compound & space group & system & theory & result & experiment \\
\hline
ordered Sn$_{0.5}$Ge$_{0.5}$Se & - & 2D sheet & rev-vdW-DF2 & VBM depth below vacuum 5.0 eV & - \\
zinc-blende CdTe & F-43m & (110) surface, 13.6 Å film & r²SCAN & EA 3.9 eV & CdTe (cubic, F-43m): electron affinity = 4.28 eV \\